Simulation summary

According to transition-state theory on r²SCAN+rVV10, one H2O molecule in compacted amorphous SiO₂ (single-cell bottleneck in a ring containing 6 silicon and 6 oxygen atoms, center-to-nearest-atom distance 2.13 Å in the pristine glass, closest approach 1.92 Å between H and O) (remark: not checked against measurements; the glass is a bond-switching model; uncertain by an order of magnitude or more; a real film may be far more permeable) has a log10 of the permeability in mol/(m s Pa) (that cell's, dilute gas, 200 °C) of -29.1, a log10 of the permeability in mol/(m s Pa) (that cell's, dilute gas, 400 °C) of -25.2 and a log10 of the permeability in mol/(m s Pa) (that cell's, dilute gas, 900 °C) of -21.0.